Simulation summary

Calculations on tantala (Ta2O5) (Cmmm) (+1.2% biaxial strain in the (100) plane) with PBEsol yield a frequency of the lowest Γ-point optical mode (negative values denote imaginary frequencies) of -131.6 cm⁻¹.

Calculations on HfAlSi (P-62m) with r2SCAN yield an electronic density of states near the Fermi level (within about 0.2 eV) of 0.577 states/eV per atom.